First-principles data

When Bi₃SbO₂Se₄ in Cm, monoclinic is calculated with MACE-MPA-0+D3(BJ) (machine-learned potential), the formation enthalpy is -0.73 eV atom⁻¹.